Computed values

| compound | case | method | remark | result |
|---|---|---|---|---|
| gaseous IrO2F | name: fluorodioxoiridium | B2GP-PLYP-D3(BJ)//ωB97X-D3(BJ) | not checked against measurements; the double hybrid and the other functionals disagree; spin-contaminated | ionisation energy (vertical) 12.23 eV |
| otherwise clean GaN(10-10) surface | reaction CH3* + H* → CH4(g) (recombinative desorption) at two bonded surface atoms (Al-CH3 and N-H), surface supercell of 1.32 nm² | RPBE//r2SCAN+rVV10 | r2SCAN+rVV10 missed its lab check on barriers | energy barrier 1.89 eV |
| pristine (100) surface of TiN | reaction AlMe2(OiPr) → AlMe(OiPr)* + Me* (AlMe2(OiPr) = isopropoxodimethylaluminium), supercell area of 1.16 nm² | r2SCAN+rVV10 | - | Bader partial charge on the reacting Al atom in the transition-state structure 1.94 e; Bader partial charge on the reacting C atom in the transition-state structure -0.42 e |
| vacancy-compensated Be-doped wurtzite GaN (Be on 6.25% of cation sites, vacancies on 2.08% of N sites) | zero external stress, random alloy modelled by one Ga45Be3N47 SQS, no domain walls | HSE06 | not checked against measurements | C11 348 GPa; C12 127 GPa; C13 93 GPa; C33 382 GPa; C44 94 GPa |